Simulation summary

1. Au4BaRb2 (Immm, No. 71), face: (0 0 1), rich: Au: DFT (r2SCAN) surface energy of the lowest termination of (001) where Au is richest 0.11 J/m², work function of the lowest termination of (001) where Au is richest 1.58 eV